Calculated properties

surface reaction NHNH_ads → NHN_ads + H_ads on single-crystal W(110); non-spin-polarized r²SCAN+rVV10//rev-vdW-DF2 in VASP (remark: the same calculation in rev-vdW-DF2 missed its lab check; these minima needn't be the lowest); forward barrier height from the neighbouring reactant-side minimum to the transition state 1.191 eV; reverse barrier from the local minimum just after the transition state 1.713 eV
surface reaction H₂O_ads → OH_ads + H_ads on single-crystal Cu(111); non-spin-polarized r²SCAN+rVV10//rev-vdW-DF2 in VASP (remark: the same calculation in rev-vdW-DF2 missed its lab check; these minima needn't be the lowest); forward barrier height from the neighbouring reactant-side minimum to the transition state 1.167 eV; reverse barrier from the local minimum just after the transition state 1.307 eV
the reaction Ti(N(CH3)2)2Cl2* + H* → Ti(N(CH3)2)Cl2* + HN(CH3)2* on Al3Ti(110); non-spin-polarized r²SCAN+rVV10//rev-vdW-DF2 (remark: the same calculation in rev-vdW-DF2 missed its lab check; these minima needn't be the lowest); forward barrier height from the neighbouring reactant-side minimum to the transition state 1.496 eV; reverse barrier from the local minimum just after the transition state 0.986 eV
reaction AlH2(Me-amd)* → AlH(Me-amd)* + H* on IrAl(110), Me-amd: N,N'-dimethylacetamidinate; non-spin-polarized r²SCAN+rVV10//rev-vdW-DF2 (remark: the same calculation in rev-vdW-DF2 missed its lab check; these minima needn't be the lowest); forward barrier height from the neighbouring reactant-side minimum to the transition state 0.173 eV; reverse barrier from the local minimum just after the transition state 0.019 eV
reaction MoO(NH3)(OH)* → MoO2(NH3)* + H* on β-Mo2N(001); non-spin-polarized r²SCAN+rVV10//rev-vdW-DF2 in VASP (remark: the same calculation in rev-vdW-DF2 missed its lab check; these minima needn't be the lowest); forward barrier height from the neighbouring reactant-side minimum to the transition state 0.852 eV; reverse barrier from the local minimum just after the transition state 1.420 eV
surface reaction CH₃CH₂CH₂CH₂_ads → CH₃CH₂CHCH₂_ads + H_ads on single-crystal Ir(111); non-spin-polarized r²SCAN+rVV10//rev-vdW-DF2 (remark: the same calculation in rev-vdW-DF2 missed its lab check; these minima needn't be the lowest); forward barrier height from the neighbouring reactant-side minimum to the transition state 0.392 eV; reverse barrier from the local minimum just after the transition state 0.580 eV
conversion of adsorbed CH₃OH and adsorbed fluorine into adsorbed CH₃O and adsorbed HF on Mo(110); non-spin-polarized r²SCAN+rVV10//rev-vdW-DF2 (remark: the same calculation in rev-vdW-DF2 missed its lab check; these minima needn't be the lowest); forward barrier height from the neighbouring reactant-side minimum to the transition state 0.632 eV; reverse barrier from the local minimum just after the transition state 0.297 eV
conversion of adsorbed RhCl(CO)₂ and adsorbed boron into adsorbed Rh(CO)₂ and adsorbed BCl on Rh(211); non-spin-polarized r²SCAN+rVV10//rev-vdW-DF2 in VASP (remark: the same calculation in rev-vdW-DF2 missed its lab check; these minima needn't be the lowest); forward barrier height from the neighbouring reactant-side minimum to the transition state 0.341 eV; reverse barrier from the local minimum just after the transition state 0.061 eV
MoCl₂ dissociation into MoCl and Cl on Mo₃Si(110); non-spin-polarized r²SCAN+rVV10//rev-vdW-DF2 in VASP (remark: the same calculation in rev-vdW-DF2 missed its lab check; these minima needn't be the lowest); forward barrier height from the neighbouring reactant-side minimum to the transition state 0.084 eV; reverse barrier from the local minimum just after the transition state 0.163 eV
AlH₂Br dissociation into AlHBr and H on Al₃Sc(111); non-spin-polarized r²SCAN+rVV10//rev-vdW-DF2 (remark: the same calculation in rev-vdW-DF2 missed its lab check; these minima needn't be the lowest); forward barrier height from the neighbouring reactant-side minimum to the transition state -0.008 eV; reverse barrier from the local minimum just after the transition state 0.193 eV
the reaction CHCHO* → HCO* + CH* on Ru(0001); non-spin-polarized r²SCAN+rVV10//rev-vdW-DF2 (remark: the same calculation in rev-vdW-DF2 missed its lab check; these minima needn't be the lowest); forward barrier height from the neighbouring reactant-side minimum to the transition state 0.393 eV; reverse barrier from the local minimum just after the transition state 0.665 eV
breakup of surface-bound RuO(OH) into adsorbed RuO and OH fragments on the (100) face of RuAl; non-spin-polarized r²SCAN+rVV10//rev-vdW-DF2 in VASP (remark: the same calculation in rev-vdW-DF2 missed its lab check; these minima needn't be the lowest); forward barrier height from the neighbouring reactant-side minimum to the transition state 0.210 eV; reverse barrier from the local minimum just after the transition state 0.348 eV
reaction Al(C2H5)2* + CuCl* → Al(C2H5)2Cl* + Cu* on θ-CuAl2(001); non-spin-polarized r²SCAN+rVV10//rev-vdW-DF2 in VASP (remark: the same calculation in rev-vdW-DF2 missed its lab check; these minima needn't be the lowest); forward barrier height from the neighbouring reactant-side minimum to the transition state 0.659 eV; reverse barrier from the local minimum just after the transition state 0.537 eV
CH₂C dissociation into CHC and H on NiSi₂(111); non-spin-polarized r²SCAN+rVV10//rev-vdW-DF2 (remark: the same calculation in rev-vdW-DF2 missed its lab check; these minima needn't be the lowest); forward barrier height from the neighbouring reactant-side minimum to the transition state 1.040 eV; reverse barrier from the local minimum just after the transition state 0.825 eV
breakup of surface-bound Al(C₂H₅)(CH₃O) into adsorbed Al(CH₃O) and C₂H₅ fragments on the (110) face of Al₃Ta; non-spin-polarized r²SCAN+rVV10//rev-vdW-DF2 in VASP (remark: the same calculation in rev-vdW-DF2 missed its lab check; these minima needn't be the lowest); forward barrier height from the neighbouring reactant-side minimum to the transition state 1.040 eV; reverse barrier from the local minimum just after the transition state 0.118 eV
the reaction Mo(CO)2* → Mo(CO)* + CO* on tetragonal MoSi2(112); non-spin-polarized r²SCAN+rVV10//rev-vdW-DF2 in VASP (remark: the same calculation in rev-vdW-DF2 missed its lab check; these minima needn't be the lowest); forward barrier height from the neighbouring reactant-side minimum to the transition state 1.600 eV; reverse barrier from the local minimum just after the transition state 0.235 eV
SiHCl₂ dissociation into SiCl₂ and H on ZrSi₂(021); non-spin-polarized r²SCAN+rVV10//rev-vdW-DF2 in VASP (remark: the same calculation in rev-vdW-DF2 missed its lab check; these minima needn't be the lowest); forward barrier height from the neighbouring reactant-side minimum to the transition state 0.141 eV; reverse barrier from the local minimum just after the transition state 0.126 eV
reaction HMe-amd* → Me-amd* + H* on CoSi2(111), HMe-amd: N,N'-dimethylacetamidine, Me-amd: N,N'-dimethylacetamidinate; non-spin-polarized r²SCAN+rVV10//rev-vdW-DF2 in VASP (remark: the same calculation in rev-vdW-DF2 missed its lab check; these minima needn't be the lowest); forward barrier height from the neighbouring reactant-side minimum to the transition state 0.462 eV; reverse barrier from the local minimum just after the transition state 0.215 eV
reaction N(CH3)3* → CH3N(CH2)CH3* + H* on γ-TiAl(110); non-spin-polarized r²SCAN+rVV10//rev-vdW-DF2 in VASP (remark: the same calculation in rev-vdW-DF2 missed its lab check; these minima needn't be the lowest); forward barrier height from the neighbouring reactant-side minimum to the transition state 1.662 eV; reverse barrier from the local minimum just after the transition state 1.777 eV
the reaction CH* → C* + H* on TaSi2(10-12); non-spin-polarized r²SCAN+rVV10//rev-vdW-DF2 in VASP (remark: the same calculation in rev-vdW-DF2 missed its lab check; these minima needn't be the lowest); forward barrier height from the neighbouring reactant-side minimum to the transition state 1.387 eV; reverse barrier from the local minimum just after the transition state 0.574 eV
the reaction CH3CH2CH3* → CH3CH2CH2* + H* on NbSi2(10-12); non-spin-polarized r²SCAN+rVV10//rev-vdW-DF2 (remark: the same calculation in rev-vdW-DF2 missed its lab check; these minima needn't be the lowest); forward barrier height from the neighbouring reactant-side minimum to the transition state 1.226 eV; reverse barrier from the local minimum just after the transition state 1.026 eV
the reaction CH2NH* → CHNH* + H* on MnP-type RhSi(011); non-spin-polarized r²SCAN+rVV10//rev-vdW-DF2 in VASP (remark: the same calculation in rev-vdW-DF2 missed its lab check; these minima needn't be the lowest); forward barrier height from the neighbouring reactant-side minimum to the transition state 0.685 eV; reverse barrier from the local minimum just after the transition state 0.788 eV
MoCl₅ dissociation into MoCl₄ and Cl on Mo₅Si₃(110); non-spin-polarized r²SCAN+rVV10//rev-vdW-DF2 (remark: the same calculation in rev-vdW-DF2 missed its lab check; these minima needn't be the lowest); forward barrier height from the neighbouring reactant-side minimum to the transition state 0.133 eV; reverse barrier from the local minimum just after the transition state 0.307 eV
the reaction CHCC* → CH* + C2* on RhAl(110); non-spin-polarized r²SCAN+rVV10//rev-vdW-DF2 in VASP (remark: the same calculation in rev-vdW-DF2 missed its lab check; these minima needn't be the lowest); forward barrier height from the neighbouring reactant-side minimum to the transition state 1.184 eV; reverse barrier from the local minimum just after the transition state 0.623 eV
reaction N2* → 2 N* on C54-TiSi2(131); non-spin-polarized r²SCAN+rVV10//rev-vdW-DF2 (remark: the same calculation in rev-vdW-DF2 missed its lab check; these minima needn't be the lowest); forward barrier height from the neighbouring reactant-side minimum to the transition state 0.473 eV; reverse barrier from the local minimum just after the transition state 1.741 eV